{"formula": "CoCp2 adsorbed on Ir(111), with a quarter layer of O in fcc hollows (2×2)", "case": "coverage 0.98 per nm², intact", "xc": "vdW-DF2", "remark": "not checked against measurements", "adsorbate binding energy Eb (more negative = stronger binding) [eV]": -1.39}
{"formula": "adsorption structure of OH on bare, non-hydroxylated m-ZrO2(-111)", "case": "coverage 0.75 per nm², intact", "xc": "rev-vdW-DF2//r²SCAN+rVV10", "remark": "not checked against measurements", "adsorbate binding energy Eb (more negative = stronger binding) [eV]": -1.87}
{"formula": "BF3 adsorbed on Mo(111)", "xc": "r²SCAN+rVV10//rev-vdW-DF2", "remark": "the same calculation in rev-vdW-DF2 missed its lab check", "adsorption energy ΔE_ads (exothermic negative) [eV]": -1.47, "formation energy relative to HF(g), BH3(g) and H2(g) [eV]": -5.76}
{"formula": "BCl3 on an a-InGaZnO4 surface with an OH density of 6.9 nm⁻²", "case": "coverage 0.86 per nm², intact", "xc": "ωB97M-V//r²SCAN+rVV10", "remark": "not checked against measurements; one small patch, and a learned potential made the glass; the surface is metastable, as it has a lower form; a bond of the surface opens", "adsorbate binding energy Eb (more negative = stronger binding) [eV]": -2.45}
{"formula": "HCl adsorbed on chlorinated m-HfO2(-111) (2.3 nm⁻² terminal Cl, 6.9 nm⁻² bridging Cl)", "case": "coverage 0.76 per nm², intact", "xc": "RPA+rSE@PBEsol//r²SCAN+rVV10", "remark": "not checked against measurements", "adsorbate binding energy Eb (more negative = stronger binding) [eV]": -0.26}
{"formula": "CO on hydroxylated α-cristobalite SiO2(101) with 4.9 Q3 silanols per nm²", "case": "coverage 0.61 per nm², intact", "xc": "r²SCAN+rVV10", "remark": "this method missed its lab check", "adsorbate binding energy Eb (more negative = stronger binding) [eV]": -0.22}
{"formula": "SiMe3Cl adsorbed on Si(100)-(2×1), with one OH and one H on each dimer, and every OH on the same side of the row", "case": "coverage 0.85 per nm², intact", "xc": "ωB97M-V//r²SCAN+rVV10", "remark": "not checked against measurements", "adsorbate binding energy Eb (more negative = stronger binding) [eV]": -0.49}
{"formula": "H2(ads) on Rh(111)", "xc": "r²SCAN+rVV10//rev-vdW-DF2", "remark": "the same calculation in rev-vdW-DF2 missed its lab check; the slab's lower magnetic state isn't used", "adsorption energy ΔE_ads (exothermic negative) [eV]": -0.65}
{"formula": "octafluorocyclobutane adsorbed on hydroxylated hexagonal La2O3(0001), with 10.0 OH per nm²", "case": "coverage 0.83 per nm², intact", "xc": "r²SCAN+rVV10", "remark": "not checked against measurements; one of several forms of this termination; the surface is metastable, as it has a lower form; a bond of the surface opens", "adsorbate binding energy Eb (more negative = stronger binding) [eV]": -0.55}
{"formula": "HfCl4 on a-Si3N4 with 4.3 F and 4.3 NH per nm²", "case": "coverage 0.86 per nm², intact", "xc": "RPA@PBEsol//r²SCAN+rVV10", "remark": "not checked against measurements; one small patch, and a learned potential made the glass; the surface is metastable, as it has a lower form", "adsorbate binding energy Eb (more negative = stronger binding) [eV]": -0.83}
{"formula": "MoF6 on clean RuAl(110)", "case": "coverage 1.00 per nm², intact", "xc": "rev-vdW-DF2", "remark": "the same calculation in r2SCAN+rVV10 missed its lab check; partly dissociated, with a bond stretched by over 18%; at best metastable, as a reacted form is lower in r2SCAN+rVV10", "adsorbate binding energy Eb (more negative = stronger binding) [eV]": -2.78}
{"formula": "AlCl3 adsorbed on monolayer WS2 (freestanding)", "case": "coverage 0.72 per nm², intact", "xc": "RPA+rSE@PBEsol//r²SCAN+rVV10", "remark": "not checked against measurements; counts from the monomer, though the vapour can be largely dimers", "adsorbate binding energy Eb (more negative = stronger binding) [eV]": -0.73}
{"formula": "I2 adsorbed on Si-terminated CoSi2(111)", "xc": "r²SCAN+rVV10//rev-vdW-DF2", "remark": "the same calculation in rev-vdW-DF2 missed its lab check; some starts fell apart, so it may be short-lived", "adsorption energy ΔE_ads (exothermic negative) [eV]": -1.20, "ΔE_form (ref. HI(g) and H2(g)) [eV]": -1.11}
{"formula": "SiH4 adsorbed on a bare Si0.5Ge0.5(100) slab, p(2×2), dimers buckled", "case": "coverage 0.82 per nm², intact", "xc": "RPA+rSE@PBEsol//r²SCAN+rVV10", "remark": "not checked against measurements; one random arrangement of the alloy", "adsorbate binding energy Eb (more negative = stronger binding) [eV]": -0.39}
{"formula": "Ni(CO)4 on clean NiAl(110)", "case": "coverage 1.08 per nm², intact", "xc": "rev-vdW-DF2", "remark": "the same calculation in r2SCAN+rVV10 missed its lab check; partly dissociated, with a bond stretched by over 18%; at best metastable, as a reacted form is lower in r2SCAN+rVV10", "adsorbate binding energy Eb (more negative = stronger binding) [eV]": -1.72}
{"formula": "C2H6(ads) on Cu(111)", "xc": "RPBE//rev-vdW-DF2", "remark": "the same calculation in rev-vdW-DF2 missed its lab check", "adsorption energy ΔE_ads (exothermic negative) [eV]": 0.16, "ΔE_form (ref. CH4(g) and H2(g)) [eV]": 0.99}